| Compound | Symmetry | System | Functional | Remark | Result |
|---|---|---|---|---|---|
| tetragonal Cu2Sc2Ba3O5S2 | I4/mmm | -1.5% uniaxial strain along [001] | DFT-PBEsol | - | total (electronic + ionic) dielectric constant 23.6 |
| Mo2TiTe6 | R-3 | on the lattice of Hf2TiTe6 | DFT-r2SCAN | - | near-Fermi-level density of states (DOS, window half-width ≈ 0.2 eV) 0.475 states/eV per atom; spin polarization P close to the Fermi level 70.79 %; maximum spin magnetic moment on a single atom 2.160 μB |
| tetragonal intermetallic Y3Ru2Ni | P4/mmm | - | DFT (LDA) | doubtful | near-Fermi-level density of states (DOS, window half-width ≈ 0.2 eV) 0.411 states/eV per atom |
| hexagonal magnesium nickel phosphide MgNiP | P-6m2 | - | SevenNet-0 (machine-learned potential) | - | formation enthalpy -0.62 eV atom⁻¹ |
| Nb4InAlC2 | P-6m2 | - | DFT-PBEsol | - | lowest optical phonon frequency at Γ (imaginary shown as negative) 76.44 cm-1; phonon-limited in-plane resistivity ρ_ab at room temperature 15.30 uOhm cm; phonon-limited electrical resistivity ρ_c at room temperature 59.79 uOhm cm; λ 0.329; conduction-electron mean free path at room temperature 7.548 nm |
| monoclinic AgSeO3 | P21/m | +1.5% biaxial strain in the (001) plane | DFT-HSE06 | - | calculated band-gap energy 2.31 eV |
| tetragonal potassium silver carbide KAgC2 | P4/mmm | - | SevenNet-l3i5 (machine-learned potential) | - | volume per atom 25.1 Å3/atom |
| tetragonal ordered MgS0.8Te0.2 | I-4m2 | - | DFT-HSE06 | - | volume per atom 24.6 Å3/atom |
| monoclinic strontium titanium tin oxide Sr4TiSnO8 | C2/m | - | DFT-PBEsol | - | volume per atom 14.1 Å3/atom |
| Ca2Rh3Zn | R-3m | - | PBEsol+DMFT | - | maximum dynamically screened moment of a d shell in the paramagnetic state 0.109 μB; maximum short-time (τ = 0) d-shell moment 1.086 μB; QP mass enhancement 1.210 |
| rhombohedral scandium zinc silicide Sc4Zn3Si | R-3m | - | DFT-r2SCAN | - | phonon-limited in-plane resistivity ρ_ab at room temperature 34.89 uOhm cm; phonon-limited electrical resistivity ρ_c at room temperature 37.39 uOhm cm; λ 0.231; conduction-electron mean free path at room temperature 5.812 nm |
| monoclinic intermetallic Ca2CoPt3 | C2/m | - | optB88-vdW | doubtful: it includes the strain energy of another functional's geometry | formation enthalpy -0.81 eV atom⁻¹ |
| tetragonal intermetallic Ba10CaLa | I4/mmm | +2% biaxial strain in the (100) plane | DFT-PBEsol | - | near-Fermi-level density of states (DOS, window half-width ≈ 0.4 eV) 1.551 states/eV per atom; E_strained − E_unstrained 3.308 meV/atom; half-trace of the in-plane stress tensor (compression negative) 0.467 GPa |
| rhombohedral vanadium ruthenium cobalt silicide VRuCoSi3 | R3m | -2% biaxial strain in the (0001) plane | DFT-HSE06 | - | volume per atom 13.5 Å3/atom |
| CdZn3TeSe3 | Pm | - | HISS | - | lowest optical phonon frequency at Γ (imaginary shown as negative) 49.73 cm-1 |
| tetragonal barium cobalt silver carbide Ba2CoAgC | P4/mmm | - | mBEEF | - | calculated band-gap energy 0.00 eV |
| MnFe2Al3 | Cmmm | - | PBEsol+SOC | - | net spin moment 0.00 μB per atom |
| cubic intermetallic TiCoCuGa | F-43m | at 4 GPa | LAK | - | near-Fermi-level density of states (DOS, window half-width ≈ 0.2 eV) 0.884 states/eV per atom; average v_F 2.495 10⁵ m/s |
| tetragonal intermetallic Y2PdAg | P4/mmm | - | rev-vdW-DF2 | - | calculated band-gap energy 0.00 eV |
| Ca2MgNSb | P4/mmm | - | optPBE-vdW | - | volume per atom 21.0 Å3/atom |
| monoclinic ordered Ge0.625Si0.375 | Cm | +2% biaxial strain in the (010) plane, other dimensions held | GFN1-xTB (tight binding) | - | lowest optical phonon frequency at Γ (imaginary shown as negative) 63.11 cm-1 |
| monoclinic sodium gallium arsenide NaGaAs | C2/m | - | DFT-r2SCAN | without LO-TO splitting | ω_max(Γ) 263 cm-1 |
| cubic NbK2SbO6 | Fm-3m | - | DFT-PBEsol | - | bulk modulus B 179 GPa |
| CaAl2Si2-type Mg2BaAs2 | - | - | r2SCAN0 | doubtful: it includes the strain energy of another functional's geometry | ΔE relative to I4/mmm -34.33 meV/atom |